{"compound": "nickel vacancy in amorphous Ni50Ta50", "system": "mean value over the sites sampled", "method": "PBEsol on r²SCAN geometries", "remark": "not checked against measurements; a learned potential made the glass; only 2 sites gave a value; sites were chosen for an easy hop of the host's atom", "vacancy formation energy with μ_Ni = E_bulk(Ni) [eV]": 1.25}
{"compound": "Ti(NH)F2 on the mixed nitrogen/titanium-terminated TiN (100) surface", "method": "RPBE//rev-vdW-DF2", "remark": "the same calculation in rev-vdW-DF2 missed its lab check", "reaction energy to form it from solid titanium and gaseous HF, NH3 and H2 [eV]": -3.94}
{"compound": "PO surface species on a NiSi2(111) slab with silicon termination", "method": "rev-vdW-DF2", "remark": "this method missed its lab check", "formation energy E_f with respect to gaseous H2O, PH3 and H2 [eV]": -1.09}
{"compound": "BBB_ads on molybdenum (321)", "method": "RPBE//rev-vdW-DF2", "remark": "the same calculation in rev-vdW-DF2 missed its lab check", "formation energy relative to BH3(g) and H2(g) [eV]": -4.09}
{"compound": "CH3C(CH)CH2 surface species on a Mo3Si(110) slab with silicon termination", "method": "optB88-vdW//rev-vdW-DF2", "remark": "the same calculation in rev-vdW-DF2 missed its lab check", "formation energy relative to CH4(g) and H2(g) [eV]": 3.11}
{"compound": "Al(N(CH3)2)F adsorbed on Al/Co-terminated CoAl(110)", "method": "RPBE//rev-vdW-DF2", "remark": "the same calculation in rev-vdW-DF2 missed its lab check", "formation energy relative to Al(s), CH4(g), NH3(g), HF(g) and H2(g) [eV]": -0.36}
{"compound": "CH3C(CH3)NH2_ads on rhodium (111)", "method": "r²SCAN+rVV10//rev-vdW-DF2", "remark": "the same calculation in rev-vdW-DF2 missed its lab check; the slab's lower magnetic state isn't used", "formation energy E_f with respect to gaseous CH4, NH3 and H2 [eV]": 1.12}
{"compound": "EtCp adsorbed on Ni/Si-terminated NiSi(010) (axes b < a < c)", "method": "rev-vdW-DF2", "remark": "this method missed its lab check", "formation energy relative to CH4(g) and H2(g) [eV]": 5.18}
{"compound": "Cl interstitial in amorphous In-Ga-Zn-O (In:Ga:Zn = 3:2:1)", "system": "at a site where it relaxes in charge state -1 to a chloride ion with Cl–In bond lengths of 2.47, 2.57 and 2.82 Å, Fermi level at the CBM, relative to ½Cl2", "method": "HSE06 (relaxed in HSE06)", "remark": "a learned potential made the glass; not checked against measurements; one site in one model", "defect formation energy, q = -1 [eV]": -0.46}
{"compound": "SiI2CH3 surface species on a TaSi2(10-12) slab with silicon termination", "method": "r²SCAN+rVV10//rev-vdW-DF2", "remark": "the same calculation in rev-vdW-DF2 missed its lab check", "formation energy w.r.t. CH4(g) + SiH4(g) + HI(g) + H2(g) [eV]": -2.47}
{"compound": "Ti(CH3C(CH2)CH3)F3 adsorbed on Al-terminated Al3Ti(110)", "method": "RPBE//rev-vdW-DF2", "remark": "the same calculation in rev-vdW-DF2 missed its lab check", "reaction energy to form it from solid titanium and gaseous CH4, HF and H2 [eV]": -1.21}
{"compound": "AlH2Cp adsorbed on Al-terminated θ-CuAl2(001)", "method": "optB88-vdW//rev-vdW-DF2", "remark": "the same calculation in rev-vdW-DF2 missed its lab check", "formation energy (against AlH2Cp(g)) [eV]": -1.76, "formation energy with Al(s), CH4(g) and H2(g) as reference states [eV]": 4.64}